{"compound": "oxygen-vacancy–nitrogen complex near the interface of an amorphous SiO₂ film on amorphous InGaZnO₄", "system": "0.8 angstroms inside the InGaZnO₄ (amorphous) from interface 1", "method": "HISS", "remark": "one site in one model; the glass itself may hold the carrier; includes a wider rearrangement of the stack; an unsure charge correction; the same calculation in HSE06 missed its lab check", "(+5/0) charge transition level above the a-InGaZnO₄ VBM [eV]": 2.66, "(+5/-1) charge transition level above the a-InGaZnO₄ VBM [eV]": 2.68}